Calculated properties

Task: estimate the DD-RSH-CAM result for a neutral silicon vacancy (3-fold site) in tetragonal Si5C3 [I-42m, No. 121] (40-atom simulation cell) (remark: doubtful: a label or description may not fit the structure that was computed).
Answer: calculated maximum bandgap in the neighbourhood of the Fermi energy 0.683 eV and calculated occupied-unoccupied gap 0.410 eV